| Crystal | Space group | System | Method | Remark | Result |
|---|---|---|---|---|---|
| HgAg<sub>2</sub>SiTe<sub>2</sub>Se<sub>2</sub>(11-1) surface | C2 | - | r2SCAN | - | γ<sub>surf</sub> 0.18 J m-2 |
| LaCuO3 | R-3c | - | PBEsol | - | enthalpy of formation -2.08 eV/atom |
| GaS2 | P-1 | - | strained cells' stresses (r2SCAN+rVV10) | - | input longitudinal modulus for the AMSET calculation 47 GPa |
| Sc<sub>3</sub>SeS<sub>2</sub> | P-3m1 | spin-orbit: if heavy | anisotropic Eliashberg theory in r2SCAN | - | superconducting transition temperature from anisotropic Eliashberg theory in r2SCAN, including any correction for spin-orbit coupling 7.4 K |
| Zn<sub>2</sub>CdMg<sub>2</sub>Se<sub>5</sub>(530) surface | Cmc2<sub>1</sub> | - | r2SCAN+rVV10 | - | γ<sub>surf</sub> 0.52 J m-2 |
| ZrGe2O6 | P-31m | (10-11) surface | r2SCAN+rVV10 | - | ionization potential 7.40 eV |
| Zr<sub>2</sub>SrBaO<sub>6</sub> | I4mm | - | HSE06 | - | total magnetic moment per atom 0.00 μ_B/atom |
| VHfO<sub>4</sub> | C2/m | - | HSE06 | - | computed band-gap energy 3.16 eV |
| Gd2H4S | R-3m | - | HSE06 | - | computed band-gap energy 2.02 eV |
| Cu2InAlSe4 | I-4 | - | perturbation theory (r2SCAN) | - | ε<sub>∞</sub> used in AMSET 8.5 |
| MoCoSi | Pnma | - | r2SCAN | - | enthalpy of formation -0.41 eV/atom |
| RhCaSr<sub>2</sub> | Pnma | spin-orbit: if heavy | isotropic Eliashberg theory in r2SCAN | - | r2SCAN-based isotropic Migdal–Eliashberg critical temperature corrected for spin-orbit interaction where applicable 0.0 K |
| α-Sb<sub>2</sub>Te<sub>3</sub> | - | gap: own, wavelength: 193, period: 100, width: 30, height: 150 | r2SCAN+rVV10, with independent particles | - | film n at 193 nm 1.40; film extinction coefficient at 193 nm 1.22 |
| bcc SF<sub>6</sub>(321) surface | - | - | r2SCAN+rVV10 | perhaps lowered by a distortion | γ<sub>surf</sub> 0.05 J m-2 |
| CrBaTeO<sub>6</sub> | C2 | - | r2SCAN | - | total magnetic moment per atom 0.00 μ_B/atom |
| Pt<sub>2</sub>CsP<sub>2</sub> | I4/mmm | - | r2SCAN | - | mean atomic volume 24.6 Å³/atom |